formula  symmetry  system  functional  work function [eV]
MgPt2Al  P21  (001) facet, 14.9 Å thin film  r2SCAN+rVV10  4.15
CoNi3Si2  P21/m  (010) facet, 3.7 Å thin film  LDA  4.92
IrCoNiSi6  P3m1  (11-20) surface, 5.8 Å film  GGA-PBEsol  4.88
NiCuSi  F-43m  (110) facet, 5.7 Å thin film  revPBE  4.23